First-principles data

Within rev-vdW-DF2//r²SCAN+rVV10, the etch step (*N)2(*NH)SiF + CF4(g) → (*N)2SiF2 + *NH(CF3) (CF4 breaking the Si-N back bond (to *NH)) on (0001) surface of β-Si3N4 terminated by F (6.0 nm⁻²) and NH (6.0 nm⁻²) (1.50 nm² surface cell) (remark: r2SCAN+rVV10 missed its lab check on barriers; a structure isn't fully relaxed) is found to have a reaction barrier measured from the adsorbed initial state of 4.21 eV, an energy of the transition state with respect to the infinitely separated reactants of 4.01 eV, a reverse activation energy from an intermediate of 1.38 eV and an overall activation barrier ΔE‡ (largest uphill difference between any state and a subsequent one) of 4.21 eV.